Computed values

Task: estimate the r²SCAN result for monoclinic Ba<sub>4</sub>Sr<sub>3</sub>MgSi<sub>4</sub> [No. 6].
Answer: average distance d<sub>avg</sub> from Sr to the 4 nearest atoms 3.210 Å and average distance d<sub>avg</sub> from Mg to the 4 nearest atoms 3.046 Å